Compound  Space group  System  Theory  Remark  Result
N2H4 adsorbed on Mo(110) precovered with 2.9 (CH3)3CN per nm²  -  1.75 nm² cell  RPBE//rev-vdW-DF2  the same calculation in rev-vdW-DF2 missed its lab check on clean surfaces; the clean surface's cell may differ in width  change in adsorbate binding energy from the clean surface (positive = weakened, negative = strengthened) 0.91 eV
gaseous GaF2  -  name: gallium difluoride  binary-encounter-Bethe (BEB) theory on G0W0 levels//ωB97X-D3(BJ)  not checked against measurements  total EI cross section (100 eV) 5.43 Å²; total EI cross section (200 eV) 5.03 Å²; total EI cross section (500 eV) 3.47 Å²; total EI cross section (1000 eV) 2.28 Å²
TiSi2 (titanium disilicide)  Cmcm  Br interstitial defect (Br_i), lowest-energy site, Br kicks out Si and occupies its site, Br coordinated by 6 Ti and 7 Si, host Si displaced off-lattice, Br referenced to HBr with H2 as by-product  PBEsol on rescaled r²SCAN geometries  not checked against measurements; the lowest interstitial has a host atom off its site, which may take a high barrier to reach  heat of solution without zero-point correction 7.72 eV; energy of dissolution (r2SCAN ZPVE included) 7.72 eV
reactant complex of the gas-phase ligand exchange MoO2I2 + Al(N(CH3)2)3 → MoO2(N(CH3)2)I + Al(N(CH3)2)2I  -  multiplicity: singlet  ωB97X-D3(BJ)  -  ΔS with respect to the free reactants at 298 K and 1 bar -199.7 J/(mol K); bond length d_O–Al of the additional bond between the two reacting species 1.85 Å; MBO(O–Al) for the additional bond between reactants 1 and 2 0.66; net charge of the first reactant fragment from Hirshfeld population analysis -0.06 e
pristine (10-10) facet of β-phase Si3N4  -  C atom (bonded to 3 H and N; one of 2 alike) of intact adsorbed SiMe3(NMe2), adsorbate coverage of 0.76 per nm²  HSE06 ΔSCF on r²SCAN+rVV10 geometries  its lab check passed, but had no case like this; a bond of the surface opens  E_B(C 1s) (adsorbate-free surface E_vac = 0, calibrated to one experimental line) 292.29 eV
orthorhombic antimony(III) selenide  -  Cr interstitial defect (Cr_i)  r²SCAN+rVV10 with HSE06 band edges  a lower state may be missing  zero-phonon line for hole capture in charge state +2 0.85 eV; reorganisation energy λ for hole capture by a centre of charge +2 0.42 eV; mean phonon energy of the q → q + 1 hole-capture transition with q = +2 15 meV; Huang–Rhys factor (lower bound) for hole capture in the +2 charge state 27.6; classical activation barrier to radiationless hole capture at a centre of charge +2 0.11 eV; free-to-bound emission linewidth at 300 K (hole capture in charge state +2) 0.35 eV
rutile titania  P42/mnm  Ga–H complex (Ga_Ti–H_i), charge -1, spin 1/2, about C1 symmetry, nucleus: Ti with 6 O at 1.86 to 2.05 Å, 2.88 Å from the atom with the most spin  PBEsol on HSE06 geometries  -  site spin magnetisation (Voronoi-cell integration) 0.101 electrons
OH-terminated amorphous InGaZnO4 (6.9 OH nm⁻²)  -  band of the Ga-O stretch of O bonded to three Ga and Zn (mixed with the Zn-O stretch of O bonded to three Ga and Zn; one mode per cell) at the reacting site before the step O-GaMe2* + H2O → O-GaMe(OH)* + CH4 (earlier: GaMe3 binds at O-H and loses Me as CH4), 1.2 nm² supercell  rev-vdW-DF2  not checked against measurements; one small patch, and a learned potential made the glass; less sure, as it couples to atoms that were held  IR intensity per cell from the dynamic dipole normal to the surface 0.2 km/mol
bare (10-10)-oriented AlN surface  -  ordered monolayer of the phosphonic acid C4H11O3P (R-PO(OH)2 → RPO3H* + H*, R = butyl, H* on a surface anion), 3.24 molecules/nm², 1 per cell  rev-vdW-DF2  not checked against measurements; protons moved, so the layer isn't quite the equation's product  per-molecule reaction energy ΔE_r (from the uncoated surface and gaseous reactant, ΔE_r < 0 favorable) -6.76 eV; reaction energy per unit area relative to the uncoated surface and gas-phase molecules (negative = favorable) -21.9 eV/nm²
reaction ZrCpCl3(g) + 35/2 Al(CH3)3(g) → ZrAl3(s) + 23/2 AlCp(g) + 3 AlCl(g) + 105/2 H2(g)  -  -  r²SCAN+rVV10//rev-vdW-DF2  this method missed its lab check, putting depositions too far uphill  ΔE_elec of reaction 50.32 eV; Gibbs free energy change at 200 °C for gaseous reactants and products each at 1 bar 20.39 eV; Gibbs free energy change at 300 °C for gaseous reactants and products each at 1 bar 15.88 eV; Gibbs free energy change at 400 °C for gaseous reactants and products each at 1 bar 11.30 eV
reaction CH3OH* → CH3* + OH* on Ir(111) precovered with 1.9 (MeCp) per nm²  -  1.61 nm² surface supercell  RPBE//rev-vdW-DF2  it binds differently on the clean surface; the clean surface's cell may differ in width  ΔE_a,app (covered − clean), with gas-phase reference states 0.03 eV
adjacent Mn-on-W and O-on-Se substitution pair in suspended monolayer 2H-WSe2  -  -  rev-vdW-DF2  its spin or shape changed in this method; a lower bound, as the guest's own compounds aren't counted; not checked against measurements  E_f^0 under W-rich growth, Mn from α-Mn, O from gas-phase O2 -1.18 eV; E_f^0 under Se-rich growth, Mn from α-Mn, O from gas-phase O2 -1.92 eV
Pt(111)/m-HfO2(010)/Pt(111) MIM stack  -  O atom (bonded to 3 Hf at 1.99 to 2.16 Å; 2.7 Å from the defect's centre; 4.4 Å into the monoclinic HfO2(010) from the electrode's outer plane) at H on O's site (1.7 Å into the monoclinic HfO2(010) from the electrode's outer plane) in a stack  PBEsol ΔSCF on r²SCAN geometries  atoms' shifts narrowly missed their lab check; one small model of the interface; the shift's zero is unsure by a few tenths of an eV  binding-energy shift of the O 1s photoelectron line from its mean position in defect-free m-HfO2(010) at 3–5.5 Å from the metal 0.00 eV; O 1s binding energy shift due to initial-state effects, taking as reference the mean line 3 to 5.5 Å from the metal in the defect-free monoclinic HfO2(010) film 0.02 eV; core-hole screening contribution to the O 1s BE shift, referenced to the average over sites 3–5.5 Å from the metal in defect-free m-HfO2(010) -0.02 eV
amorphous In-Zn oxide (In:Zn = 1:2)  -  H atom (of a hydroxyl; nearest O at 0.993 and 2.55 Å; its O has Zn at 1.96 Å (which has 4 O), Zn at 2.00 Å (5 O), In at 2.20 Å (6 O); H at 1.54 Å) at two interstitial H from a split H2 (charge 0; as one H on metal and a hydroxyl; the metals nearest to either H are Zn at 1.6 Å, Zn at 2.4 Å, Zn at 2.4 Å, Zn at 2.5 Å and In at 2.6 Å)  HSE06 on r²SCAN geometries  such values missed their lab check, which had only other elements; a learned potential made the glass  quadrupolar coupling C_Q(²H) 0.212 MHz; asymmetry parameter η of the electric field gradient tensor 0.06
tetragonal (P42/nmc) Hf0.25Zr0.75O2 with Y on 6.25% of the cation sites and compensating vacancies on 1.56% of the O sites  -  stress-free, one quasi-random Zr23Hf7Y2O63 cell  HSE06 on r²SCAN+rVV10 geometries  the same calculation in r2SCAN+rVV10 missed its lab check  total energy difference with respect to the polar Pca2_1 polymorph 13.7 meV per formula unit
dissociation of adsorbed AlH(CH3)2 into adsorbed AlH(CH3) and CH3 on mixed Al/Ir-terminated IrAl(110) precovered with 3.9 aluminum atoms per nm²  -  1.02 nm² surface supercell  RPBE//rev-vdW-DF2  the clean surface was searched harder than the layer; the saddle is mainly another motion than the bond's breaking  ΔE_a,app (covered − clean), with gas-phase reference states 0.96 eV
Bi on Ti's site in amorphous TiB2  -  mean over sites  DFT-r2SCAN  not checked against measurements; a learned potential made the glass; some hops differ from the host atom's; sites were chosen for an easy hop of the host's atom  E_b(solute–V_Ti), neighbouring pair, positive for attraction 1.17 eV
reaction Hf(HCl)Cp(NH)Cl2* → HfCp(NH)Cl2* + HCl* on Hf/N-terminated HfN(100)  -  -  r²SCAN+rVV10//rev-vdW-DF2  the same calculation in rev-vdW-DF2 missed its lab check; an adsorbate's ring lies on the surface, and has nearly left its metal; the barrier may be far too high, as the path may not begin at the reactant's lowest pose; only an estimate, as no saddle converged; a reactant or product has no intact minimum  activation energy from the adsorbed reactant 0.54 eV
α-cristobalite SiO2(101) surface with 4.9 single silanol groups per nm²  -  band of the O-H stretch of weakly hydrogen-bonded OH bonded to Si (the higher in wavenumber of 2 such; 2 modes per cell) at the reacting site before the step O-H* + Si(nPr)Cl3 → O-SiCl3* + C3H8, 1.6 nm² supercell  DFT-PBEsol  -  avg. bond length (stretching bonds) 0.979 Å
Ge at the (11-22)[1-100] symmetric tilt grain boundary of hcp Ru  -  A = 0.95 nm² per solute  DFT-r2SCAN  this method missed its lab check  min E_seg vs. substitutional solute in bulk Ru (E_seg < 0: segregation favored) -0.36 eV
C-doped Pca2₁ HfO2 with C substituting on 1.56% of the anion sublattice and compensating O vacancies on 1.56% of O sites  -  Hf32CO62 supercell, cell shape and volume relaxed to zero stress  DFT-PBEsol  -  ε_r^S (static, mean) 23.7; ε_a at fixed strain (static, long axis) 20.0; static dielectric constant along b at fixed strain 26.2; polar-axis (c) static dielectric constant, strain-clamped 24.8
sapphire (aluminium oxide)  -  Te dopant on an O site (Te_O), M_tot = 1 μ_B at q = +1, M_tot = 0 μ_B at q = 0  DFT-r2SCAN  such barriers missed their lab check, and real ones can be far lower  classical electron capture barrier at charge +1 from the configuration coordinate diagram 1.48 eV; E_b (Marcus), electron capture, q = +1 1.59 eV; classical hole capture barrier at charge 0 from the configuration coordinate diagram 0.81 eV; Marcus barrier height for hole trapping at the defect with charge 0 0.57 eV
isolated Ti adatom on Rh(111) under 1.5% biaxial tensile strain  -  -  RPBE  the same calculation in r2SCAN+rVV10 missed its lab check on metal adatoms  E_ad, free-atom reference (negative for exothermic adsorption) -5.992 eV
orthorhombic antipolar Hf0.5Zr0.5O2 (space group No. 61, Pbca) containing strontium on 3.12% of its cation sites and charge-balancing oxygen vacancies on 1.56% of its O sites  -  in-plane lattice fixed to the polar phase's (111) plane at -3% biaxial strain, most stable orientation of this phase, one Zr16Hf15SrO63 special quasirandom structure  DFT-PBEsol  not checked against measurements  energy relative to the polar orthorhombic Pca2_1 film -26.1 meV per formula unit